First-principles data

9R-zinc sulfide, (11-20) surface plane, film 7.6 angstroms in thickness
functional: GGA-PBEsol
mean nearest-neighbor separation: 2.261 Å
film thickness (nucleus to nucleus): 6.035 Å
minimum nearest-neighbour distance: 2.236 Å

Pt (Fm-3m), (111) surface, 11.4 Å film
functional: GGA-PBEsol
mean nearest-neighbor separation: 2.758 Å
film thickness (nucleus to nucleus): 9.029 Å
minimum nearest-neighbour distance: 2.751 Å

trigonal FeCrTe2 (P-3m1), (11-20) surface plane, film 6.0 angstroms in thickness
functional: GGA-PBEsol
mean nearest-neighbor separation: 2.529 Å
film thickness (nucleus to nucleus): 4.138 Å
minimum nearest-neighbour distance: 2.420 Å

rhombohedral CoRh (R-3m), (11-20) surface plane, film 6.5 angstroms in thickness
functional: GGA-PBEsol
mean nearest-neighbor separation: 2.459 Å
film thickness (nucleus to nucleus): 5.091 Å
minimum nearest-neighbour distance: 2.369 Å

trigonal PtS2 (platinum disulfide) (P-3m1), nanosheet, 3-layer-thick film
functional: PBE+D3(BJ)
mean nearest-neighbor separation: 2.389 Å
vertical distance between the top and bottom atoms: 11.92 Å
mean interlayer distance: 4.733 Å

monoclinic Ni3Te2 (P2_1/m), (010) surface plane, film 3.7 angstroms in thickness
functional: GGA-PBEsol
mean nearest-neighbor separation: 2.372 Å
film thickness (nucleus to nucleus): 2.916 Å
minimum nearest-neighbour distance: 2.260 Å

tetragonal AlCo3Fe2 (P4/mmm), (110) surface plane, film 8.1 angstroms in thickness
functional: GGA-PBE
mean nearest-neighbor separation: 2.406 Å
film thickness (nucleus to nucleus): 6.341 Å
minimum nearest-neighbour distance: 2.361 Å

r-BN (R3m), sheet, 3 layers
functional: rev-vdW-DF2
mean nearest-neighbor separation: 1.450 Å
vertical distance between the top and bottom atoms: 6.579 Å
mean interlayer distance: 3.289 Å

rhombohedral Ni3Hf (R-3m), (0001) surface plane, film 6.3 angstroms in thickness
functional: r²SCAN
mean nearest-neighbor separation: 2.559 Å
film thickness (nucleus to nucleus): 4.245 Å
minimum nearest-neighbour distance: 2.549 Å

rutile vanadium dioxide (P4_2/mnm), (001) surface plane, film 5.6 angstroms in thickness
functional: GGA-PBEsol
mean nearest-neighbor separation: 1.776 Å
film thickness (nucleus to nucleus): 4.423 Å
minimum nearest-neighbour distance: 1.740 Å

orthorhombic GeSiO4 (Cmmm), (100) surface plane, film 15.3 angstroms in thickness
functional: GGA-PBE
mean nearest-neighbor separation: 1.795 Å
film thickness (nucleus to nucleus): 14.86 Å
minimum nearest-neighbour distance: 1.701 Å

tetragonal MoWN2 (I4mm), (110) surface plane, film 8.0 angstroms in thickness
functional: GGA-PBE
mean nearest-neighbor separation: 2.018 Å
film thickness (nucleus to nucleus): 6.265 Å
minimum nearest-neighbour distance: 1.978 Å

orthorhombic PdPtCo2 (Pmmm), (110) surface plane, film 4.4 angstroms in thickness
functional: GGA-PBE
mean nearest-neighbor separation: 2.521 Å
film thickness (nucleus to nucleus): 2.294 Å
minimum nearest-neighbour distance: 2.460 Å

monoclinic Sn2HfSSe5 (Cm), nanosheet, 2-layer-thick film
functional: PBE+D3(BJ)
mean nearest-neighbor separation: 2.659 Å
vertical distance between the top and bottom atoms: 9.308 Å
mean interlayer distance: 6.069 Å

monoclinic Sn3TiSe8 (P2/m), nanosheet, 1 ML
functional: PBE+D3(BJ)
mean nearest-neighbor separation: 2.644 Å
vertical distance between the top and bottom atoms: 3.204 Å
lattice constant a: 6.545 Å
unit-cell edge length b: 7.520 Å

NiCuSb2 (P-3m1), (10-10) surface, 14.0 Å film
functional: r²SCAN
mean nearest-neighbor separation: 2.541 Å
film thickness (nucleus to nucleus): 12.56 Å
minimum nearest-neighbour distance: 2.488 Å

Mg2ZnO3 (P-3m1), (10-10) surface, 5.2 Å film
functional: GGA-PBEsol
mean nearest-neighbor separation: 1.969 Å
film thickness (nucleus to nucleus): 4.423 Å
minimum nearest-neighbour distance: 1.894 Å

tetragonal Au4NI (I-4m2), (100) surface plane, film 14.4 angstroms in thickness
functional: r²SCAN
mean nearest-neighbor separation: 2.205 Å
film thickness (nucleus to nucleus): 13.73 Å
minimum nearest-neighbour distance: 2.023 Å

RuIr5 (C2/m), (010) surface, 16.2 Å film
functional: LDA
mean nearest-neighbor separation: 2.619 Å
film thickness (nucleus to nucleus): 14.53 Å
minimum nearest-neighbour distance: 2.566 Å

ZrN (zirconium nitride), (10-10)-oriented film, roughly 8 Å in thickness, outermost N sites occupied by As
functional: GGA-PBEsol
mean nearest-neighbor separation: 2.340 Å
vertical distance between the top and bottom atoms: 8.897 Å
substituent–host nearest-neighbor distance in the film: 2.761 Å

tetragonal Al4Cu (I4/m), (001) surface plane, film 5.9 angstroms in thickness
functional: GGA-PBEsol
mean nearest-neighbor separation: 2.634 Å
film thickness (nucleus to nucleus): 4.239 Å
minimum nearest-neighbour distance: 2.539 Å

trigonal ZnHgSe2 (P3m1), (11-20) surface plane, film 6.2 angstroms in thickness
functional: GGA-PBEsol
mean nearest-neighbor separation: 2.454 Å
film thickness (nucleus to nucleus): 4.670 Å
minimum nearest-neighbour distance: 2.381 Å

monoclinic Al2In2Se3Te3 (Pm), nanosheet, 1 ML
functional: PBE+D3(BJ)
mean nearest-neighbor separation: 2.605 Å
vertical distance between the top and bottom atoms: 6.974 Å
lattice constant a: 3.918 Å
unit-cell edge length b: 7.014 Å

hexagonal ZnCo (P-6m2), (11-20) surface plane, film 3.8 angstroms in thickness
functional: GGA-PBEsol
mean nearest-neighbor separation: 2.363 Å
film thickness (nucleus to nucleus): 2.725 Å
minimum nearest-neighbour distance: 2.156 Å

orthorhombic HfGeO4 (hafnium germanate) (Cmmm), (100) surface plane, film 6.5 angstroms in thickness
functional: GGA-PBEsol
mean nearest-neighbor separation: 1.891 Å
film thickness (nucleus to nucleus): 6.293 Å
minimum nearest-neighbour distance: 1.776 Å

HfC (hafnium carbide), (110)-oriented film, roughly 10 Å in thickness, outermost C sites occupied by S
functional: LDA
mean nearest-neighbor separation: 2.227 Å
vertical distance between the top and bottom atoms: 9.012 Å
substituent–host nearest-neighbor distance in the film: 2.369 Å

C38-type manganese aluminum germanide, (100) surface plane, film 3.8 angstroms in thickness
functional: GGA-PBEsol
mean nearest-neighbor separation: 2.495 Å
film thickness (nucleus to nucleus): 2.662 Å
minimum nearest-neighbour distance: 2.489 Å

NaCl-type scandium phosphide, (001) surface plane, film 10.5 angstroms in thickness
functional: GGA-PBEsol
mean nearest-neighbor separation: 2.591 Å
film thickness (nucleus to nucleus): 8.045 Å
minimum nearest-neighbour distance: 2.553 Å

β-zirconium monosilicide (Cmcm), (110) surface plane, film 14.0 angstroms in thickness
functional: GGA-PBEsol
mean nearest-neighbor separation: 2.561 Å
film thickness (nucleus to nucleus): 12.47 Å
minimum nearest-neighbour distance: 2.421 Å

rhombohedral YCuOS (R3m), (11-20) surface plane, film 9.5 angstroms in thickness
functional: GGA-PBEsol
mean nearest-neighbor separation: 2.148 Å
film thickness (nucleus to nucleus): 8.386 Å
minimum nearest-neighbour distance: 2.037 Å

monoclinic ZrHfSi2 (P2_1/m), (010) surface plane, film 7.6 angstroms in thickness
functional: GGA-PBE
mean nearest-neighbor separation: 2.551 Å
film thickness (nucleus to nucleus): 5.824 Å
minimum nearest-neighbour distance: 2.412 Å

IrCoNiSi6 (Imm2), (100) surface, 3.8 Å film
functional: GGA-PBEsol
mean nearest-neighbor separation: 2.298 Å
film thickness (nucleus to nucleus): 2.025 Å
minimum nearest-neighbour distance: 2.282 Å